Calculated properties

r2SCAN+U run on Ruddlesden-Popper Sr3Fe2O6 finished: hole effective mass in the ab plane = 0.85 m0
r2SCAN+rVV10 run on monoclinic Cs2Y2NpSe6 (C2/m) finished: b-axis hole effective mass = 2.7 m0, hole effective mass along the a axis = 6.8 m0
r2SCAN+U+rVV10 run on trigonal KYVBr6 (P-31c) finished: hole effective mass in the ab plane = 27 m0, hole eff. mass (c direction) = 23 m0
r2SCAN+U run on triclinic Na2CrCl2F2 (P-1) finished: m_h* (4° from a) = 2.5 m0, hole effective mass at 15° from [01−1] = 38 m0